DFT results

[DFT-r2SCAN] GaPSSe3 (space group P1, no. 1): maximum first-shell bond length around selenium = 2.428 Å
[DFT-r2SCAN] Zn2SnTe2Se2 (space group P2, no. 3), 6 GPa: maximum first-shell bond length around selenium = 2.543 Å, ΔV/V0 = -11.31 %
[r2SCAN+D3(BJ)] Hf2TiSe3S3 (space group P1): maximum first-shell bond length around selenium = 2.666 Å
[r2SCAN+D3(BJ)] Se (space group C2/m), at 2 GPa: maximum first-shell bond length around selenium = 2.156 Å, ΔV/V0 = -10.09 %
[DFT-r2SCAN] LiCdInSe3 (space group Cm, no. 8), -1.2% (001) biaxial strain: maximum first-shell bond length around selenium = 2.694 Å, strain along the (001) plane normal = 1.340 %
[DFT-r2SCAN] Cu2ZnSnSeTe3 (space group Cm), +2% biaxial strain in the (001) plane: maximum first-shell bond length around selenium = 2.639 Å, strain along the (001) plane normal = -2.362 %
[HSE06+D3] TeSe2 (space group C2, no. 5), ε_[010] = -0.8%, uniaxial: maximum first-shell bond length around selenium = 2.564 Å
[DFT-HSE06] Cd3ZnSe3Te (space group Cm), at 1.5 GPa: maximum first-shell bond length around selenium = 2.672 Å, ΔV/V0 = -2.870 %
[DFT-r2SCAN] LaAuSe2 (space group C2/m, no. 12), -3% (001) biaxial strain: maximum first-shell bond length around selenium = 2.419 Å, strain along the (001) plane normal = 2.912 %
[r2SCAN+D3(BJ)] Zr3S3Se2Te (space group Cm, no. 8), +0.75% (001) biaxial strain: maximum first-shell bond length around selenium = 2.726 Å, strain along the (001) plane normal = -0.371 %
[DFT-r2SCAN] Cu2CdGeSe3Te (space group Cm, no. 8), ε_[010] = +0.5%, uniaxial: maximum first-shell bond length around selenium = 2.688 Å, average lateral strain = -0.165 %
[DFT-HSE06] CuAg3Si2Se6 (space group P1, no. 1), 0.5 GPa: maximum first-shell bond length around selenium = 2.720 Å, ΔV/V0 = -0.958 %
[r2SCAN+rVV10] alpha-germanium selenide, ε_[010] = +1%, uniaxial: maximum first-shell bond length around selenium = 2.570 Å, average lateral strain = -0.456 %
[DFT-r2SCAN] Ag2HgGeSe2Te2 (space group Fmm2, no. 42): maximum first-shell bond length around selenium = 2.822 Å
[r2SCAN+D3(BJ)] HgSe (space group Pnma), -2.25% biaxial strain in the (100) plane: maximum first-shell bond length around selenium = 2.625 Å, strain along the (100) plane normal = 2.637 %
[DFT-HSE06] Cu2CdSiSeTe3 (space group Cm, no. 8), ε_[100] = -1%, uniaxial: maximum first-shell bond length around selenium = 2.703 Å, average lateral strain = 0.311 %
[DFT-r2SCAN] PbCd3Se3Te (space group Pmm2, no. 25), +3% (010) biaxial strain: maximum first-shell bond length around selenium = 2.987 Å, strain along the (010) plane normal = -3.466 %
[r2SCAN+D3(BJ)] Hf2SnPtSe8 (space group P2/m, no. 10), ε_[100] = -2.4%, uniaxial: maximum first-shell bond length around selenium = 2.697 Å, average lateral strain = 0.843 %
[rVV10] SnSe (space group Fmm2): maximum first-shell bond length around selenium = 3.160 Å
[DFT-PBEsol] Ba2PbSnSe3S (space group Pm, no. 6), ε_[001] = +2%, uniaxial (remark: doubtful): maximum first-shell bond length around selenium = 3.277 Å
[r2SCAN+D3(BJ)] ScSb2Se2S2Br (space group C2/m, no. 12), ε_[010] = +1%, uniaxial: maximum first-shell bond length around selenium = 2.696 Å, average lateral strain = -0.424 %
[DFT-r2SCAN] Ba6Se3TeS2 (space group C2/m, no. 12), -3% (001) biaxial strain: maximum first-shell bond length around selenium = 3.346 Å, strain along the (001) plane normal = 1.998 %
[DFT-r2SCAN] CdHg5Se2Te4 (space group Cm, no. 8), 3 GPa: maximum first-shell bond length around selenium = 2.675 Å, ΔV/V0 = -5.840 %
[r2SCAN+D3(BJ)] MoSSe (space group Cm, no. 8), +1.5% (100) biaxial strain: maximum first-shell bond length around selenium = 2.542 Å, strain along the (100) plane normal = -0.852 %
[DFT-r2SCAN] Cd3Hg3Se2Te4 (space group Cm), -1.2% uniaxial strain along [010]: maximum first-shell bond length around selenium = 2.727 Å, average lateral strain = 0.413 %
[HSE06+D3] Mo2WSe6 (space group Cm, no. 8), 1.5 GPa: maximum first-shell bond length around selenium = 2.505 Å, ΔV/V0 = -3.863 %
[DFT-HSE06] Cd6Te5Se (space group Cm, no. 8), +0.75% (010) biaxial strain: maximum first-shell bond length around selenium = 2.731 Å, strain along the (010) plane normal = -0.696 %
[r2SCAN+D3(BJ)] Hf2TiSSe5 (space group Cm, no. 8), 1.5 GPa: maximum first-shell bond length around selenium = 2.662 Å, ΔV/V0 = -4.122 %
[DFT-r2SCAN] Cu2HgSnSe3Te (space group Cm, no. 8), -1% (010) biaxial strain: maximum first-shell bond length around selenium = 2.700 Å, strain along the (010) plane normal = 0.914 %
[DFT-r2SCAN] CdBe2S2Se (space group Imm2, no. 44): maximum first-shell bond length around selenium = 2.240 Å
[DFT-r2SCAN] RbNbSe3 (space group Cmc21, no. 36), +2% (001) biaxial strain: maximum first-shell bond length around selenium = 2.910 Å, strain along the (001) plane normal = -0.260 %
[HSE06+D3] SiSSe (space group Ima2), +1% biaxial strain in the (010) plane: maximum first-shell bond length around selenium = 2.271 Å